## rocksalt cesium chloride, at p = 3 GPa
PBEsol results
lattice parameter along the a axis: 6.587 Å
ρ: 3.914 g/cc
nearest-neighbor distance averaged over all atoms: 3.293 Å
minimum first-shell distance around Cl: 3.293 Å
longest Cl–neighbour distance in the first coordination sphere: 3.293 Å
ΔV/V_0: -13.04 %
lab value: CsCl (halite type, Fm-3m) at ambient pressure: density 3.23 g/cm³ (high-temperature phase); CsCl (β (B1, rock-salt), Fm-3m) at ambient pressure: a = 7.11 Å (high-temperature phase, above 730 K)

## ErFe2Al10 (space group Cmcm)
PBE results
lattice parameter along the a axis: 8.922 Å
lattice parameter b: 10.11 Å
c-axis length: 8.957 Å